Compound, Space group, Theory, Result
RbSc2Cl7, Cmmm, r²SCAN, lowest optical phonon at the zone centre (negative if imaginary) 44.34 cm⁻¹; mean electronic relative permittivity 3.450; long-wavelength refractive index (mean over directions) 1.857
CaBi2SnO6, R3, HSE12, lowest optical phonon at the zone centre (negative if imaginary) 77.60 cm⁻¹